Simulation summary

Crystal & Symmetry & Theory & V/N [Å³ per atom] \\
\hline
Cd₂MgC₃N₆ & C2/m & SevenNet-0 (machine-learned potential) & 12.8 \\